Computed values

| formula | symmetry | case | functional | remark | result |
|---|---|---|---|---|---|
| YS<sub>2</sub>(001) slab | P2<sub>1</sub>/c | 15.4 Å thick film | r2SCAN | - | ionization energy 5.55 eV |
| ZrWO<sub>4</sub> | I4<sub>1</sub>/amd | Nb-on-Zr substitution (NbZr), 1-in-4 replacement | PBEsol | - | near-Fermi-level density of states (DOS, window half-width ≈ 0.4 eV) 0.778 states/eV per atom |
| LaFe<sub>2</sub>PN | Cmcm | - | r2SCAN+rVV10 | - | near-Fermi-level density of states (DOS, window half-width ≈ 0.2 eV) 0.656 states/eV per atom |
| V<sub>2</sub>PdAgS<sub>4</sub> | P-3m1 | - | PBEsol | - | atomic volume 15.8 Å³/atom |
| RbInPo | Cmcm | (001) surface, 5.5 Å film | TM | - | computed E<sub>g</sub> (direct) 1.191 eV |
| YbNiSb | F-43m | neutral Sb-on-Ni antisite, 24-atom cell | PBEsol | - | spin polarisation near the Fermi level -21.45 %; largest on-site spin moment 0.258 μB |
| K2NiF4-type dibarium stannate | - | substitutional rhenium on the tin site, 1 out of 5 | DD-PBE0 | - | computed ε(lowest unoccupied) − ε(highest occupied) 3.223 eV; cell spin magnetic moment 3 μB |
| Nb<sub>4</sub>VMn<sub>5</sub> | P4/mmm | - | HISS | - | computed E<sub>gap</sub> 0.00 eV |
| LiLa2TaO6 | R-3 | (11-20) surface, 11.3 Å film | MACE-MPA-0 (machine-learned potential) | doubtful: the cells may differ in a second way, such as a distortion that only some of them made, so their differences needn't come from the stated change | γ<sub>surf</sub> 0.66 J/m² |
| Ti<sub>6</sub>Al<sub>2</sub>C | Fm-3m | - | PBEsol+SOC | - | near-Fermi-level density of states (DOS, window half-width ≈ 0.2 eV) 1.235 states/eV per atom; largest on-site spin moment 0.223 μB; maximum absolute m<sub>orb</sub> over all atomic sites 0.004 μB |
| Sb<sub>2</sub>CrS<sub>6</sub> | C2/m | - | r2SCAN+rVV10 | - | near-Fermi-level density of states (DOS, window half-width ≈ 0.2 eV) 0.311 states/eV per atom; spin polarisation near the Fermi level -23.87 %; largest on-site spin moment 2.760 μB |
| Ta<sub>2</sub>Nb<sub>2</sub>Ru(110) slab | I4/mmm | 9.0 Å thick film | r2SCAN | - | work function 4.51 eV |